crystal & case & method & remark & surface stress fxx (x along the 7.32 Å cell edge, tensile > 0) [N/m] & surface stress perpendicular to the 7.32 Å cell edge (tensile positive) [N/m] & absolute value of the shear surface stress τxy with x parallel to the 7.32 Å lattice vector [N/m] \\
\hline
a free-standing (211) film of 4 cation layers cut from antipolar orthorhombic (Pbca) ZrO2 & indexed on a 10.1 × 5.3 × 5.1 Å cell, bare & r2SCAN+rVV10 & not checked against measurements & 3.64 & 3.67 & 0.12 \\